DFT results

Compound; Symmetry; System; Theory; Near-Fermi-level density of states (DOS, window half-width ≈ 0.2 eV) [states/eV per atom]
intermetallic YNiGa2; #63; (001) facet, 13.1-Å-thick slab; r2SCAN; 0.645